Relaxed structures from a DFT study of a Ga vacancy near the interface of Si3N4 on the polar faces of Al0.25Ga0.75N

They can include metastable forms and reference structures, such as a clean host or a free molecule. Learned potentials proposed many of the starting structures, and made any amorphous part.

A periodic cell (Al20Ga54H21N146Si50, charge -3), relaxed in r2SCAN:
291
Lattice="11.4786 0 0 -0.4415 11.4701 0 -0.3003 -0.2072 23.7841" pbc="T T T"
H 7.25 10.309 0.002
N 10.198 1.196 0.462
N 0.046 6.63 0.531
N 9.172 4.407 0.669
N 6.989 1.977 0.762
N 3.832 2.712 0.836
N 0.752 3.517 0.835
N 6.092 5.023 0.766
N 2.129 8.895 0.823
N 10.562 9.676 0.808
N 4.303 11.077 0.773
N 1.635 0.414 0.907
N 3.107 5.801 0.909
N 8.308 7.371 0.908
N 5.244 8.037 0.902
N 7.464 10.42 0.981
Ga 8.733 2.5 1.269
Al 9.247 10.957 1.321
Ga 6.543 0.277 1.439
Al 0.408 1.669 1.369
Ga 5.694 3.184 1.418
Ga 10.951 4.871 1.417
Ga 1.798 7.046 1.395
Ga 10.143 7.859 1.373
Al 0.841 10.185 1.415
Ga 3.347 0.888 1.456
Ga 2.582 4.106 1.475
Ga 7.843 5.578 1.465
Al 4.759 6.267 1.465
Ga 3.901 9.323 1.505
Ga 6.991 8.627 1.554
N 9.215 10.94 3.208
N 0.36 1.743 3.271
N 8.789 2.51 3.252
N 10.961 4.837 3.302
N 10.11 7.835 3.295
N 0.877 10.072 3.299
N 6.523 0.212 3.371
N 3.485 0.954 3.386
N 5.661 3.32 3.359
N 2.574 4.06 3.411
N 7.829 5.539 3.359
N 4.827 6.327 3.372
N 1.748 7.113 3.353
N 6.945 8.624 3.436
N 3.903 9.322 3.418
Ga 1.675 0.421 3.959
Ga 10.097 1.221 3.963
Ga 7 2.013 3.954
Ga 3.898 2.754 4.005
Ga 0.792 3.519 3.992
Ga 9.205 4.294 3.968
Al 6.101 5.063 3.997
Al 3.038 5.838 3.963
Al 5.229 8.081 4.035
Al 2.132 8.85 4.003
Ga 10.55 9.635 3.996
Ga 7.462 10.428 3.982
Ga 4.342 11.141 4.046
Ga -0.041 6.616 4.084
Ga 8.354 7.354 4.062
N 10.569 9.811 5.834
N 1.724 0.455 5.911
N 10.073 1.25 5.905
N 6.981 1.956 5.915
N 3.895 2.748 5.94
N 0.78 3.488 5.936
N 9.253 4.295 5.905
N 6.105 5.01 5.871
N 3.051 5.837 5.869
N 0.131 6.399 5.907
N 8.174 7.322 5.895
N 5.159 8.146 5.903
N 2.167 8.849 5.896
N 7.409 10.463 5.923
N 4.369 11.133 5.994
Al 6.553 0.207 6.535
Ga 8.764 2.515 6.517
Ga 5.665 3.261 6.54
Ga 2.557 4.061 6.516
Al 11 4.818 6.511
Ga 7.898 5.598 6.496
Ga 4.807 6.324 6.516
Al 1.702 7.077 6.483
Ga 7 8.624 6.498
Al 3.874 9.363 6.527
Ga 0.78 10.102 6.54
Ga 9.231 10.873 6.529
Ga 3.452 0.966 6.569
Ga 0.38 1.699 6.554
N 6.535 0.221 8.447
N 10.995 4.78 8.427
N 7.83 5.552 8.446
N 1.748 7.1 8.389
N 3.919 9.337 8.427
N 3.429 1.01 8.544
N 0.421 1.695 8.546
N 8.754 2.512 8.469
N 5.631 3.286 8.508
N 2.615 4.009 8.492
N 4.839 6.319 8.489
N 6.934 8.639 8.459
N 0.863 10.207 8.535
N 9.206 10.938 8.499
N 10.116 7.939 8.746
Ga 9.204 4.329 9.022
Al 6.122 5.042 9.043
Ga -0.06 6.638 8.958
Ga 8.355 7.385 8.957
Al 5.228 8.097 9.022
Ga 10.085 1.239 9.101
Ga 6.985 2.001 9.088
Al 3.9 2.765 9.099
Ga 0.836 3.522 9.116
Ga 3.024 5.824 9.076
Ga 2.14 8.858 9.103
Ga 10.558 9.686 9.135
Ga 7.44 10.402 9.067
Ga 4.311 11.135 9.056
Al 1.721 0.453 9.168
N 6.125 4.999 10.947
N 8.296 7.367 10.928
N 5.2 8.094 10.922
N 3.906 2.768 11.014
N 9.194 4.311 10.962
N 2.976 5.841 11.041
N 0.017 6.609 10.953
N 7.437 10.412 11.047
N 4.265 11.052 11.014
N 1.709 0.467 11.125
N 10.071 1.305 11.062
N 7.039 1.978 11.075
N 0.823 3.489 11.138
N 2.175 8.81 11.093
N 10.569 9.788 11.249
Ga 10.973 4.87 11.505
Ga 4.788 6.276 11.541
Ga 10.097 7.894 11.473
Ga 6.981 8.595 11.549
Ga 6.479 0.157 11.578
Al 8.789 2.582 11.575
Ga 5.679 3.238 11.62
Ga 7.859 5.625 11.568
Al 3.919 9.267 11.597
Ga 3.499 0.976 11.682
Al 0.353 1.712 11.65
Al 1.67 7.066 11.665
Ga 9.147 11.02 11.732
Ga 2.596 4.066 11.766
Ga 0.926 10.116 11.858
H 0.225 1.531 13.236
H 3.903 1.183 13.319
N 6.08 -0.036 13.409
N 8.926 2.946 13.392
N 9.986 7.812 13.442
N 10.782 5.197 13.453
N 8.058 5.771 13.505
N 4.995 6.114 13.454
N 6.97 8.293 13.456
N 1.396 7.15 13.554
N 4.052 8.69 13.566
N 5.566 3.157 13.716
N 2.944 4.268 13.656
N 8.994 0.011 13.821
N 1.586 9.835 13.834
H -0.025 4.536 13.863
Si 9.136 4.569 13.924
H 4.259 9.628 13.946
H 6.537 3.388 13.952
Si 8.399 7.422 13.97
Si 5.486 7.62 14.035
Si -0.23 6.849 14.078
Si 4.55 4.656 14.195
H 0.428 2.651 14.282
Si 2.379 8.342 14.312
H 9.296 10.977 14.349
Si 5.514 1.316 14.374
Si 6.931 11.192 14.482
Si 8.797 1.721 14.564
N 0.542 3.375 15.01
N 7.202 1.389 15.119
Si 2.162 3.893 15.111
Si 0.89 10.6 15.114
N 1.507 0.804 15.38
N 10.663 10.642 15.539
N 9.189 4.323 15.6
N 3.354 2.728 15.707
N 8.466 7.871 15.697
N 4.624 0.439 15.766
N 10.065 1.835 15.774
N 5.683 7.651 15.756
N 6.573 10.18 15.79
N 4.697 4.83 15.937
N -0.39 6.8 15.853
Si 10.599 3.455 16.017
N 2.799 8.043 16.015
Si -0.124 0.808 16.127
Si 3.006 1.168 16.145
H 9.048 5.128 16.194
N 1.941 5.248 16.244
Si 7.032 8.591 16.279
Si 9.8 7.59 16.732
Si 4.366 7.926 16.747
Si 4.527 3.338 16.825
N 1.281 10.031 16.765
Si 5.252 10.862 16.768
H 6.389 2.039 16.887
Si 3.436 5.39 17.045
Si 0.488 5.757 16.987
Si -0.371 10.204 17.157
N 4.24 9.569 17.395
N 11.061 4.21 17.459
Si 2.503 9.159 17.451
N 5.685 2.356 17.563
H 6.808 6.046 17.681
N 2.58 1.35 17.794
N 10.295 8.918 17.792
N -0.158 0.321 17.862
N 9.393 6.44 17.932
N 4.05 6.694 17.949
N 6.847 0.122 18.026
N 3.487 4 18.047
N 7.082 8.767 18
H 2.018 0.618 18.199
N 0.602 6.745 18.432
H 8.747 2.136 18.483
Si 7.924 5.994 18.638
Si 7.364 10.36 18.727
Si 2.662 2.733 18.791
Si 10.054 3.888 18.897
Si 5.911 1.281 18.998
N 9.633 2.207 18.979
N 8.346 4.43 19.185
Si 10.563 6.512 19.215
N 2.101 8.843 19.19
Si 10.354 0.687 19.282
N 8.97 10.672 19.359
Si 10.103 9.295 19.493
Si 6.498 8.127 19.567
Si 4.269 6.276 19.67
N 4.97 -0.055 19.801
N 1.284 3.027 19.815
Si 1.596 7.263 19.792
N 10.921 4.978 19.921
N 3.8 2.308 19.98
N 5.417 4.903 20.007
N 2.558 5.857 20.123
N 7.495 6.862 20.091
N 4.89 7.923 20.119
N 6.392 2.482 20.215
N 9.897 7.769 20.163
N 6.631 9.757 20.165
Si 7.106 4.049 20.292
N 2.135 0.319 20.364
N -0.034 9.89 20.446
Si 1.714 10.062 20.434
Si 1.11 4.65 20.47
Si 4.888 3.373 20.611
Si 3.768 0.745 20.651
Si 4.776 9.745 20.653
Si 1.12 1.597 20.911
N 10.982 0.933 20.995
H -0.393 10.705 20.961
Si 8.695 7.369 21.32
N 0.701 7.363 21.407
H 0.16 8.226 21.369
N 3.135 9.881 21.522
Si 7.257 10.101 21.768
N 8.361 0.289 22.008
N 7.346 4.321 22.025
N 8.205 8.753 22.148
N 0.764 4.826 22.176
N 9.544 6.027 22.203
N 5.524 10.156 22.247
N 4.07 0.943 22.325
N 4.508 3.645 22.264
H 7.568 0.816 22.396
Si 9.803 1.256 22.397
N 1.67 2.303 22.385
N 10.109 3.036 22.367
H 5.472 6.128 22.384
Si -0.164 6.242 22.519
Si 8.955 4.402 22.695
Si 5.764 4.744 22.811
Si 4.046 10.831 22.82
Si 3.422 2.412 22.909
Si 0.369 3.349 22.906
H 1.911 8.661 23.588
H 10.209 9.435 23.57
H 7.956 7.312 23.683
H 4.967 7.88 23.666

A periodic cell (Al20Ga54H21N146Si50, charge -2, net moment 1 μB), relaxed in r2SCAN:
291
Lattice="11.4786 0 0 -0.4415 11.4701 0 -0.3003 -0.2072 23.7841" pbc="T T T"
H 7.262 10.32 0.006
N 10.199 1.197 0.466
N 0.046 6.629 0.531
N 9.173 4.406 0.669
N 6.989 1.978 0.767
N 3.832 2.712 0.835
N 0.752 3.516 0.833
N 6.091 5.023 0.764
N 2.127 8.897 0.827
N 10.562 9.674 0.814
N 4.303 11.078 0.773
N 1.635 0.413 0.924
N 3.106 5.801 0.913
N 8.307 7.369 0.907
N 5.243 8.038 0.898
N 7.467 10.423 0.988
Ga 8.735 2.5 1.257
Al 9.249 10.96 1.315
Ga 6.54 0.277 1.433
Ga 3.353 0.89 1.448
Al 0.407 1.674 1.363
Ga 5.692 3.186 1.41
Ga 10.951 4.869 1.408
Ga 1.798 7.045 1.387
Ga 10.142 7.85 1.355
Al 0.84 10.184 1.411
Ga 2.581 4.104 1.468
Ga 7.84 5.574 1.456
Al 4.761 6.267 1.458
Ga 6.989 8.628 1.543
Ga 3.902 9.324 1.499
N 9.223 10.93 3.221
N 0.358 1.745 3.271
N 8.789 2.506 3.251
N 10.96 4.835 3.297
N 10.105 7.826 3.293
N 0.861 10.07 3.312
N 6.523 0.209 3.37
N 3.483 0.952 3.386
N 5.66 3.318 3.357
N 2.573 4.059 3.407
N 7.828 5.536 3.354
N 4.828 6.327 3.368
N 1.747 7.113 3.351
N 6.941 8.623 3.43
N 3.897 9.322 3.416
Ga 1.676 0.43 3.94
Ga 6.997 2.013 3.946
Ga 10.539 9.61 3.928
Ga 10.096 1.228 3.951
Ga 3.898 2.755 3.998
Ga 0.794 3.522 3.985
Ga 9.205 4.291 3.96
Al 6.099 5.06 3.99
Al 3.04 5.835 3.952
Ga 8.336 7.344 4.046
Al 5.224 8.079 4.026
Al 2.134 8.846 3.999
Ga 7.452 10.424 3.976
Ga 4.341 11.139 4.04
Ga -0.033 6.602 4.071
N 10.578 9.856 5.831
N 1.698 0.439 5.905
N 10.085 1.224 5.901
N 6.984 1.953 5.91
N 3.891 2.742 5.936
N 0.779 3.493 5.931
N 9.258 4.289 5.899
N 6.11 5.013 5.866
N 3.05 5.835 5.861
N 0.123 6.419 5.902
N 8.193 7.336 5.887
N 5.16 8.143 5.896
N 2.167 8.848 5.897
N 7.404 10.46 5.921
N 4.363 11.131 5.99
Al 6.542 0.21 6.536
Ga 8.761 2.514 6.514
Ga 5.666 3.261 6.536
Ga 2.56 4.06 6.515
Al 11 4.826 6.509
Ga 7.904 5.602 6.49
Ga 4.807 6.32 6.514
Al 1.709 7.07 6.483
Ga 6.992 8.617 6.498
Al 3.884 9.36 6.529
Ga 3.449 0.963 6.568
Ga 0.382 1.714 6.564
Ga 0.846 10.105 6.583
Ga 9.172 10.908 6.57
N 6.535 0.224 8.443
N 10.997 4.792 8.421
N 7.836 5.563 8.437
N 1.75 7.105 8.385
N 3.921 9.34 8.424
N 3.427 1.012 8.537
N 0.422 1.702 8.544
N 8.758 2.514 8.461
N 5.634 3.29 8.501
N 2.616 4.012 8.486
N 4.84 6.323 8.483
N 6.936 8.643 8.454
N 0.865 10.21 8.545
N 9.205 10.942 8.511
N 10.124 7.971 8.637
Ga -0.062 6.653 8.947
Ga 8.366 7.396 8.946
Ga 9.207 4.335 9.017
Al 6.126 5.047 9.04
Al 5.231 8.098 9.024
Ga 10.087 1.251 9.112
Ga 6.985 2.006 9.088
Al 3.902 2.77 9.098
Ga 0.838 3.534 9.119
Ga 3.026 5.826 9.077
Ga 2.152 8.856 9.115
Ga 7.43 10.406 9.081
Ga 4.31 11.139 9.061
Al 1.724 0.464 9.179
Ga 10.56 9.696 9.175
N 6.131 5.008 10.942
N 0.004 6.636 10.936
N 8.323 7.383 10.912
N 5.207 8.097 10.92
N 3.908 2.774 11.008
N 9.197 4.318 10.953
N 2.974 5.848 11.038
N 4.266 11.058 11.012
N 1.706 0.473 11.122
N 10.073 1.31 11.063
N 7.042 1.985 11.069
N 0.823 3.5 11.134
N 2.18 8.817 11.093
N 7.437 10.418 11.05
N 10.57 9.79 11.247
Ga 10.973 4.884 11.499
Ga 4.789 6.28 11.543
Ga 10.101 7.905 11.525
Ga 6.989 8.597 11.547
Ga 6.476 0.167 11.582
Al 8.789 2.59 11.574
Ga 5.679 3.244 11.619
Ga 7.867 5.635 11.56
Al 3.927 9.273 11.602
Ga 3.497 0.983 11.698
Al 0.355 1.722 11.654
Al 1.668 7.074 11.661
Ga 9.143 11.031 11.748
Ga 2.601 4.071 11.768
Ga 0.936 10.125 11.868
H 0.226 1.532 13.236
H 3.854 1.172 13.308
N 6.085 -0.016 13.412
N 8.932 2.951 13.388
N 10.789 5.205 13.445
N 6.975 8.293 13.45
N 8.067 5.777 13.494
N 5.001 6.117 13.452
N 1.396 7.155 13.547
N 9.991 7.82 13.462
N 4.056 8.695 13.562
N 5.571 3.156 13.717
N 2.949 4.274 13.654
N 9.005 0.012 13.814
N 1.585 9.838 13.829
H 6.542 3.395 13.945
H -0.019 4.54 13.854
Si 9.143 4.574 13.921
H 4.262 9.632 13.949
Si 8.399 7.424 13.98
Si 5.49 7.623 14.034
Si -0.222 6.85 14.089
Si 4.553 4.66 14.199
H 0.433 2.656 14.282
Si 2.382 8.345 14.311
Si 5.546 1.331 14.397
H 9.305 10.981 14.352
Si 6.941 11.194 14.482
Si 8.811 1.728 14.563
N 0.546 3.384 15.004
N 7.222 1.393 15.127
Si 2.167 3.899 15.111
Si 0.892 10.605 15.113
N 1.513 0.808 15.378
N 10.665 10.648 15.536
N 9.196 4.33 15.595
N 3.36 2.735 15.705
N 8.466 7.869 15.701
N 4.636 0.451 15.765
N 10.075 1.84 15.771
N 5.686 7.656 15.753
N 6.58 10.182 15.788
N 4.702 4.835 15.938
N -0.386 6.8 15.857
Si 10.605 3.461 16.016
N 2.802 8.047 16.01
Si -0.116 0.813 16.129
Si 3.012 1.175 16.142
H 9.048 5.13 16.194
N 1.945 5.253 16.243
Si 7.034 8.593 16.282
Si 9.803 7.591 16.735
Si 4.369 7.929 16.745
Si 4.532 3.343 16.828
N 1.282 10.031 16.76
Si 5.258 10.865 16.77
H 6.402 2.05 16.899
Si 3.44 5.394 17.046
Si 0.493 5.758 16.991
Si -0.37 10.206 17.155
Si 2.505 9.163 17.449
N 4.242 9.574 17.39
N 11.065 4.212 17.459
N 5.689 2.362 17.568
H 6.809 6.048 17.683
N 2.586 1.353 17.791
N 10.297 8.92 17.791
N -0.154 0.323 17.861
N 9.396 6.441 17.933
N 4.053 6.699 17.948
N 6.85 0.124 18.027
N 3.49 4.004 18.048
N 7.083 8.769 18.001
H 2.022 0.62 18.194
N 0.604 6.748 18.434
H 8.75 2.137 18.484
Si 7.926 5.995 18.639
Si 7.367 10.362 18.729
Si 2.666 2.735 18.79
Si 10.057 3.889 18.898
Si 5.913 1.281 19
N 9.637 2.208 18.979
N 8.35 4.431 19.186
Si 10.565 6.513 19.216
N 2.104 8.846 19.189
Si 10.357 0.688 19.279
N 8.973 10.673 19.359
Si 10.106 9.297 19.493
Si 6.5 8.128 19.567
Si 4.271 6.278 19.67
N 4.974 -0.056 19.803
N 1.288 3.028 19.816
Si 1.6 7.266 19.792
N 10.924 4.979 19.923
N 3.803 2.308 19.979
N 5.42 4.905 20.009
N 2.561 5.859 20.124
N 7.497 6.863 20.093
N 4.892 7.925 20.12
N 6.394 2.482 20.219
N 9.899 7.77 20.165
N 6.634 9.758 20.167
Si 7.107 4.05 20.291
N 2.138 0.32 20.363
N -0.031 9.89 20.446
Si 1.716 10.064 20.432
Si 1.115 4.652 20.468
Si 4.89 3.374 20.61
Si 3.771 0.746 20.65
Si 4.779 9.743 20.653
Si 1.123 1.598 20.908
N 10.984 0.934 20.995
H -0.39 10.706 20.961
Si 8.696 7.372 21.319
N 0.703 7.366 21.409
H 0.162 8.229 21.371
N 3.136 9.881 21.524
Si 7.259 10.099 21.768
N 8.364 0.288 22.009
N 7.347 4.322 22.026
N 0.768 4.827 22.177
N 9.546 6.028 22.206
N 8.208 8.752 22.156
N 4.071 0.944 22.326
N 4.508 3.647 22.264
N 5.527 10.153 22.252
H 7.567 0.822 22.38
Si 9.805 1.257 22.387
N 1.669 2.3 22.387
N 10.109 3.035 22.37
H 5.472 6.133 22.385
Si -0.163 6.242 22.511
Si 8.956 4.403 22.69
Si 5.764 4.747 22.805
Si 4.048 10.831 22.816
Si 3.423 2.413 22.904
Si 0.37 3.349 22.901
H 1.906 8.667 23.591
H 10.209 9.437 23.574
H 7.955 7.312 23.682
H 4.965 7.883 23.662

A periodic cell (Al20Ga54H21N146Si50, charge -2, net moment 1 μB), relaxed in r2SCAN:
291
Lattice="11.4786 0 0 -0.4415 11.4701 0 -0.3003 -0.2072 23.7841" pbc="T T T"
H 7.277 10.298 0.012
N 10.197 1.193 0.469
N 0.044 6.628 0.538
N 9.172 4.406 0.676
N 6.989 1.974 0.767
N 3.831 2.71 0.837
N 0.75 3.515 0.838
N 6.092 5.022 0.769
N 2.126 8.893 0.836
N 10.561 9.671 0.822
N 4.302 11.075 0.774
N 1.633 0.409 0.922
N 3.104 5.8 0.921
N 8.31 7.368 0.919
N 5.246 8.036 0.909
N 7.469 10.415 0.995
Ga 8.735 2.496 1.264
Al 9.251 10.953 1.332
Ga 6.543 0.272 1.433
Al 0.406 1.668 1.368
Ga 5.692 3.182 1.413
Ga 10.951 4.87 1.419
Ga 1.794 7.043 1.399
Ga 10.143 7.854 1.382
Al 0.836 10.181 1.426
Ga 3.349 0.886 1.452
Ga 2.58 4.102 1.472
Ga 7.842 5.576 1.468
Al 4.76 6.265 1.463
Ga 3.9 9.322 1.504
Ga 6.993 8.623 1.562
N 9.222 10.93 3.229
N 0.358 1.741 3.274
N 8.788 2.506 3.254
N 10.961 4.837 3.309
N 10.108 7.83 3.311
N 0.865 10.068 3.318
N 6.524 0.206 3.371
N 3.485 0.95 3.387
N 5.66 3.316 3.358
N 2.573 4.055 3.411
N 7.828 5.539 3.368
N 4.826 6.324 3.373
N 1.742 7.109 3.365
N 6.947 8.617 3.449
N 3.899 9.319 3.419
Ga 1.675 0.422 3.95
Ga 6.998 2.009 3.945
Ga 10.096 1.221 3.96
Ga 3.898 2.751 3.998
Ga 0.793 3.515 3.985
Ga 9.204 4.288 3.962
Al 6.098 5.057 3.99
Al 3.038 5.832 3.953
Al 5.224 8.078 4.03
Al 2.132 8.847 4.004
Ga 10.546 9.619 4.012
Ga 7.46 10.426 3.981
Ga 4.342 11.138 4.04
Ga -0.043 6.611 4.093
Ga 8.354 7.349 4.074
N 1.717 0.449 5.91
N 10.076 1.239 5.907
N 6.98 1.952 5.911
N 3.892 2.744 5.937
N 0.779 3.487 5.934
N 9.251 4.288 5.905
N 6.101 5.007 5.868
N 3.048 5.833 5.865
N 0.117 6.409 5.932
N 8.19 7.324 5.923
N 5.157 8.142 5.901
N 2.166 8.848 5.9
N 10.562 9.78 5.877
N 7.408 10.461 5.927
N 4.368 11.131 5.992
Al 6.548 0.207 6.531
Ga 0.381 1.699 6.55
Ga 8.76 2.507 6.509
Ga 5.662 3.255 6.532
Ga 2.558 4.056 6.509
Al 10.998 4.807 6.503
Ga 7.89 5.583 6.482
Ga 4.803 6.319 6.508
Al 1.71 7.074 6.474
Ga 6.988 8.625 6.486
Al 3.875 9.364 6.522
Ga 0.793 10.105 6.542
Ga 9.221 10.879 6.533
Ga 3.451 0.963 6.563
N 6.533 0.221 8.444
N 10.993 4.772 8.422
N 7.825 5.543 8.44
N 1.753 7.102 8.384
N 3.917 9.339 8.423
N 3.427 1.008 8.539
N 0.419 1.692 8.543
N 8.752 2.507 8.463
N 5.629 3.283 8.503
N 2.613 4.007 8.487
N 4.838 6.319 8.484
N 6.927 8.643 8.453
N 0.86 10.203 8.541
N 9.204 10.932 8.506
N 10.109 7.934 8.687
Ga -0.021 6.596 8.936
Ga 8.295 7.365 8.932
Ga 9.201 4.318 9.014
Al 6.112 5.034 9.039
Al 5.219 8.097 9.018
Ga 10.083 1.244 9.1
Ga 6.98 2.001 9.086
Al 3.899 2.762 9.097
Ga 0.842 3.513 9.114
Ga 3.031 5.817 9.073
Ga 2.149 8.861 9.103
Ga 7.43 10.409 9.07
Ga 4.309 11.138 9.057
Al 1.725 0.458 9.168
Ga 10.569 9.74 9.175
N 6.129 5.007 10.942
N -0.011 6.646 10.917
N 8.34 7.387 10.893
N 5.207 8.093 10.916
N 3.905 2.773 11.009
N 9.195 4.315 10.951
N 2.968 5.846 11.035
N 7.434 10.415 11.046
N 4.264 11.055 11.011
N 1.702 0.469 11.118
N 10.071 1.305 11.059
N 7.039 1.982 11.07
N 0.82 3.5 11.133
N 2.179 8.814 11.087
N 10.565 9.777 11.227
Ga 10.969 4.879 11.492
Ga 4.784 6.277 11.542
Ga 6.986 8.598 11.538
Ga 6.472 0.165 11.58
Al 8.787 2.584 11.57
Ga 5.677 3.241 11.62
Ga 7.867 5.63 11.552
Ga 10.101 7.907 11.557
Al 3.927 9.271 11.597
Ga 3.495 0.98 11.696
Al 0.352 1.719 11.65
Al 1.666 7.076 11.653
Ga 9.134 11.032 11.741
Ga 2.599 4.067 11.769
Ga 0.943 10.125 11.861
H 0.224 1.529 13.232
H 3.851 1.169 13.306
N 6.084 -0.019 13.412
N 8.935 2.949 13.383
N 10.791 5.207 13.436
N 6.975 8.286 13.439
N 8.071 5.778 13.482
N 4.999 6.114 13.45
N 1.39 7.156 13.538
N 9.989 7.821 13.472
N 4.054 8.695 13.556
N 5.568 3.155 13.717
N 2.945 4.275 13.654
N 9.006 0.008 13.809
H -0.017 4.542 13.845
N 1.576 9.838 13.823
H 6.539 3.393 13.948
Si 9.145 4.573 13.914
H 4.26 9.631 13.943
Si 8.393 7.421 13.985
Si 5.486 7.622 14.031
Si -0.221 6.847 14.095
Si 4.55 4.659 14.199
H 0.431 2.656 14.279
Si 2.379 8.346 14.306
Si 5.544 1.328 14.397
H 9.305 10.98 14.35
Si 6.94 11.193 14.481
Si 8.812 1.727 14.559
N 0.542 3.387 14.998
N 7.223 1.392 15.123
Si 2.163 3.898 15.111
Si 0.888 10.605 15.111
N 1.51 0.808 15.377
N 10.661 10.648 15.535
N 9.197 4.333 15.587
N 3.357 2.734 15.704
N 5.683 7.657 15.748
N 8.461 7.864 15.701
N 4.634 0.451 15.764
N 10.074 1.84 15.768
N 6.579 10.181 15.786
N 4.699 4.834 15.937
N -0.389 6.798 15.857
Si 10.604 3.461 16.014
N 2.799 8.046 16.003
Si -0.119 0.811 16.131
Si 3.009 1.175 16.142
H 9.044 5.13 16.19
N 1.942 5.252 16.242
Si 7.03 8.592 16.286
Si 9.8 7.589 16.739
Si 4.364 7.928 16.741
Si 4.528 3.343 16.828
N 1.278 10.027 16.756
Si 5.256 10.865 16.77
H 6.401 2.052 16.901
Si 3.436 5.393 17.047
Si 0.49 5.755 16.995
Si -0.374 10.204 17.155
Si 2.501 9.161 17.449
N 4.238 9.572 17.385
N 11.062 4.211 17.458
N 5.686 2.361 17.567
H 6.808 6.047 17.683
N 2.583 1.353 17.79
N 10.292 8.919 17.79
N -0.157 0.321 17.86
N 9.393 6.438 17.934
N 4.049 6.7 17.946
N 6.845 0.123 18.026
N 3.485 4.003 18.047
N 7.079 8.768 18.002
H 2.026 0.618 18.199
N 0.6 6.747 18.434
H 8.74 2.137 18.5
Si 7.923 5.993 18.642
Si 7.363 10.362 18.731
Si 2.663 2.734 18.793
Si 10.054 3.887 18.9
Si 5.907 1.282 19.002
N 9.635 2.207 18.977
N 8.347 4.429 19.187
Si 10.563 6.512 19.22
N 2.1 8.845 19.187
Si 10.355 0.687 19.283
N 8.97 10.672 19.357
Si 10.101 9.296 19.495
Si 6.497 8.127 19.57
Si 4.268 6.277 19.671
N 4.97 -0.057 19.802
N 1.287 3.027 19.818
Si 1.597 7.265 19.794
N 10.922 4.976 19.922
N 3.805 2.306 19.977
N 5.417 4.904 20.008
N 2.558 5.859 20.123
N 7.495 6.862 20.094
N 4.889 7.924 20.119
N 6.393 2.482 20.219
N 9.895 7.769 20.165
N 6.632 9.757 20.168
Si 7.106 4.048 20.295
N 2.135 0.32 20.361
N -0.034 9.89 20.444
Si 1.713 10.064 20.433
Si 1.112 4.651 20.473
Si 4.888 3.374 20.612
Si 3.768 0.744 20.652
Si 4.775 9.743 20.655
Si 1.12 1.597 20.912
N 10.981 0.933 20.997
H -0.394 10.704 20.961
Si 8.693 7.37 21.323
N 0.699 7.364 21.409
H 0.158 8.227 21.372
N 3.133 9.881 21.522
Si 7.255 10.099 21.771
N 8.36 0.287 22.011
N 7.346 4.321 22.029
N 0.764 4.826 22.18
N 9.544 6.027 22.208
N 8.204 8.751 22.155
N 4.069 0.942 22.326
N 4.507 3.645 22.266
N 5.523 10.152 22.251
H 7.565 0.818 22.388
Si 9.802 1.254 22.396
N 1.668 2.3 22.389
N 10.107 3.034 22.374
H 5.473 6.13 22.388
Si -0.165 6.242 22.52
Si 8.955 4.401 22.698
Si 5.764 4.745 22.812
Si 4.045 10.829 22.819
Si 3.421 2.412 22.908
Si 0.368 3.348 22.907
H 1.9 8.662 23.599
H 10.207 9.43 23.584
H 7.96 7.312 23.693
H 4.975 7.883 23.673
